Simulation summary

When HfTiMoO7 (P21/m, monoclinic) is calculated with r2SCAN+rVV10, the theoretical lowest direct bandgap is 2.72 eV.

We ran r2SCAN+rVV10 on Ti3ON3 (Pm-3m, cubic) and found that its ρ is 4.76 g/cc, its E_coh per atom is 6.29 eV per atom and its total density of states (TDOS) at E_F is 0.372 per eV per atom.

We ran DFT-HSE06 on Rb2PdGeO4 (P21, monoclinic) and found that its theoretical lowest direct bandgap is 3.82 eV and its theoretical energy gap including spin-orbit interaction is 3.72 eV.

We ran r2SCAN+rVV10 on Cs12HfSiTe2F16 (Cmmm) and found that its shear modulus is 10 GPa and its Young's modulus E is 25 GPa.

We ran DFT-r2SCAN on the (11-20) surface of VS (P63/mmc) and found that its r2SCAN-calculated energy of nondissociative adsorption of N2 is -0.73 eV.

When CsCu3O4 (P4/mmm, tetragonal) is calculated with r2SCAN+U+rVV10, the max. atomic moment is 0.62 μB, the net magnetization is 0.00 T and the E(lowest non-FM order) − E(FM) is -191 meV per magnetic atom.

We ran DFT-r2SCAN on SrPtC4 (P6/mmm, hexagonal) and found that its net magnetization is 0.00 Bohr magnetons per atom.

We ran DFT-r2SCAN on Cr8Ni3Al (C2/m, monoclinic) and found that its enthalpy of formation is -0.05 eV per atom.

We ran DFT-HSE06 on BaO (P63/mmc, hexagonal) and found that its theoretical lowest direct bandgap is 4.10 eV and its theoretical energy gap including spin-orbit interaction is 3.82 eV. In experiments on BaO (NaCl type, Fm-3m), the smallest direct gap is 3.98 eV (single crystal, 2 K, direct gap at X point). In experiments on BaO (cubic, Fm-3m), the band gap is 3.8 eV (300 K).

When ordered Zr0.8Ti0.2C (R-3m, rhombohedral) is calculated with DFT-PBEsol, the atomic volume is 12.2 A^3/atom.

We ran DFT-r2SCAN on the IrGa32As7P24(110) surface (P-43m, cubic) and found that its surface formation energy is 0.85 J m⁻².

We ran DFT-r2SCAN on ScB3O6 (P63/m, hexagonal) and found that its net magnetization is 0.00 Bohr magnetons per atom.